Calculations on the (100) surface plane of Mg2PdIn [P4/mmm] (terminated by a half-occupied layer of PdIn over 2 Mg) with r²SCAN yield a vacuum work function of 3.9 eV.

With r²SCAN, we obtain for the (0001) surface plane of Pd3B [P6_322] (terminated by 3 Pd over B) a vacuum work function of 4.8 eV.

With r²SCAN, we obtain for the (010) surface plane of CrSnO4 [Cmmm] (terminated by O over CrSnO2) a vacuum work function of 6.1 eV.

Calculations on the (100) surface plane of ordered Ta0.5Nb2.5Sb [P-4m2] (terminated by Nb over TaNbSb) with r²SCAN yield a vacuum work function of 3.6 eV.

With r²SCAN+rVV10, we obtain for the (10-11) surface plane of Y8SiTe4Se3 [R-3m] (terminated by a half-occupied layer of Y over TeSe2 (out of Te2Se2), 2 Y and 2 Y) a vacuum work function of 2.2 eV.

Calculations on the (001) surface of AgMnS2 [C2/m] (ending in S over Mn) with r²SCAN yield a vacuum work function of 6.1 eV.

Calculations on the (20-1) surface plane of Ca3Ag4In2 [C2/m] (terminated by a half-occupied layer of Ca over In) with r²SCAN yield a vacuum work function of 3.5 eV.

Calculations on the (100) surface of Ba2MgGa3Al4 [P-4m2] (ending in BaMgGaAl2 over BaGa2Al2) with r²SCAN yield a vacuum work function of 3.4 eV.

Calculations on the (100) surface of YScZnGa [F-43m] (ending in ZnGa over YSc) with r²SCAN yield a vacuum work function of 4.4 eV.

Calculations on the (10-12) surface plane of Y4AlN3 [P6_3/mmc] (terminated by a half-occupied layer of Y over N, Al, a half-occupied layer of Y, YN, a half-occupied layer of Y, Y, 2 N, N, Al, Y, a half-occupied layer of Y and YN) with r²SCAN yield a vacuum work function of 2.8 eV.

Calculations on the (10-11) surface plane of Laves phase U2Fe3Ge (terminated by a half-occupied layer of UFe over Ge) with r²SCAN yield a vacuum work function of 3.5 eV.

Calculations on the (100) surface plane of Sc6Rh7Al16 [Fm-3m] (terminated by 4 Al over Sc4Rh3) with r²SCAN yield a vacuum work function of 4.1 eV.

Calculations on the (010) surface plane of VRh2Zn [Pmmm] (terminated by Zn over V) with r²SCAN yield a vacuum work function of 3.5 eV.

With r²SCAN, we obtain for the (100) surface of Au2PdIn [P4/mmm] (ending in AuPd over AuIn) a vacuum work function of 4.8 eV.

Calculations on the (10-10) surface plane of In6Bi [R-3] (terminated by In over In and In) with r²SCAN yield a vacuum work function of 4.0 eV.

With r²SCAN+rVV10, we obtain for the (100) surface of La3Pt3Bi4 [I-43d] (ending in 2 Bi over La2Pt2) a vacuum work function of 4.0 eV.

Calculations on the (100) surface plane of NbCoB2 [Pnma] (terminated by 1.5 Co (out of 2 Co) over Nb) with r²SCAN yield a vacuum work function of 4.5 eV.

Calculations on the (001) surface of YMg2Pt [Cmcm] (ending in Mg over YPt) with r²SCAN yield a vacuum work function of 3.2 eV.

Calculations on the (001) surface of Sc2PdCu [P4/mmm] (ending in Sc over Pd) with r²SCAN yield a vacuum work function of 3.4 eV.

With r²SCAN, we obtain for the (001) surface of YScCu2As4 [P4mm] (ending in half a plane of As over Y) a vacuum work function of 5.1 eV.

With r²SCAN, we obtain for the (11-21) surface plane of Sm2Zn6Ge3 [P-62m] (terminated by Zn over Ge) a vacuum work function of 4.4 eV.

Calculations on the (031) surface plane of Y3Ge5 [Fdd2] (terminated by Ge over Ge and 3 Y) with r²SCAN yield a vacuum work function of 3.8 eV.

With r²SCAN, we obtain for the (10-11) surface of NiAuBi2 [P-3m1] (ending in Ni over Bi) a vacuum work function of 4.3 eV.

Calculations on the (100) surface plane of Ta2Si [Pnma] (terminated by Ta over Ta) with r²SCAN yield a vacuum work function of 4.4 eV.

Calculations on the (101) surface plane of TiAu4 [I4/m] (terminated by Au over Au) with r²SCAN yield a vacuum work function of 5.0 eV.

With r²SCAN, we obtain for the (010) surface plane of ScB2C2 [Pbam] (terminated by a half-occupied layer of BC over Sc) a vacuum work function of 3.2 eV.

Calculations on the (110) surface of Y2RuZn4 [P4/nmm] (ending in Zn over YRu) with r²SCAN yield a vacuum work function of 3.7 eV.

With r²SCAN, we obtain for the (10-12) surface plane of CaZnSn [P6_3mc] (terminated by Sn over Zn and 2 Ca) a vacuum work function of 3.9 eV.

With r²SCAN, we obtain for the (011) surface of Sc3SeS2 [Immm] (ending in Se over Sc) a vacuum work function of 4.4 eV.

Calculations on the (311) surface plane of ErPtSb [F-43m] (terminated by Pt over Sb) with r²SCAN yield a vacuum work function of 4.5 eV.

Calculations on the (010) surface plane of CaGe [Cmcm] (terminated by Ca over Ge) with r²SCAN yield a vacuum work function of 2.0 eV.

Calculations on the (100) surface plane of Sc3AgZn2 [P4/mmm] (terminated by 3 Sc over AgZn2) with r²SCAN yield a vacuum work function of 3.3 eV.